Simulation summary

According to r²SCANh, InAuTe2 (space group I-42d, No. 122) has a mean atomic volume of 33.1 Å³ per atom.